DFT results

With transition-state theory on optB88-vdW//r2SCAN+rVV10, we obtain for the reaction Mo(CO)6 → Mo(CO)5* + CO* at a full inhibitor layer of butanal (bound by butanal → C4H7O* + ½ H2; 5.6 per nm²), less one molecule per cell, on bare TiN(100) surface (1.78 nm² supercell, gas pressure 10 Pa) (remark: not checked against measurements; other bonds change too; the inhibitors move aside, over an unknown barrier; with estimated vibrations) a log10 k_fwd (k_fwd in s⁻¹, adsorbed reactant) at 250 °C of -6.2.
Calculations on (ethylcyclopentadienyl)(pyrrolyl)ruthenium adsorbed on a full inhibitor layer of (dimethylamino)trimethylsilane (bound by SiMe3(NMe2) + H* → SiC3H9* + C2H7N; 2.8 per nm²), less one molecule per cell, on non-crystalline SiO2 with 4.1 surface OH groups per square nanometer (simulation cell cross-section 1.45 nm²) with HSE06-D3(BJ)//r2SCAN+rVV10 (remark: not checked against measurements; one patch of a glass that a learned potential made; the slab has a lower form) yield an adsorption energy for molecular (undissociated) adsorption, negative if favorable of -0.78 eV.
With transition-state theory on optB88-vdW//r2SCAN+rVV10, we obtain for the reaction Ru(tmm)(CO)3 → Ru(tmm)(CO)2* + CO (Ru(tmm)(CO)3 = tricarbonyl(trimethylenemethane)ruthenium) at a full inhibitor layer of butanethiol (bound by BuSH → C4H9S* + H*; 0.8 per nm²) on bare a-HfO2 (1.19 nm² supercell, gas pressure 10 Pa) (remark: not checked against measurements; from a constrained structure, not a true saddle; one patch of a glass that a learned potential made; with estimated vibrations) a log10 k_fwd (k_fwd in s⁻¹, adsorbed reactant) at 250 °C of -7.8.
With transition-state theory on ωB97M-V//r2SCAN+rVV10, we obtain for the reaction O-H* + HfCp(NMe2)3 → O-Hf(C5H5)(NMe2)2* + HNMe2 (HfCp(NMe2)3 = (cyclopentadienyl)tris(dimethylamido)hafnium) on Si(100)-(2×1), with one OH and one H on each dimer, and every OH on the same side of the row (1.18 nm² cell, gas at 10 Pa) (remark: r2SCAN+rVV10 missed its lab check on sticking probabilities) a log10 k_fwd (k_fwd in s⁻¹, adsorbed reactant) at 250 °C of 13.0, a log10 of the reverse rate constant in s⁻¹ at 250 °C of 5.5 and a log10 γ (γ = reaction probability per collision) at 250 °C of 0.0.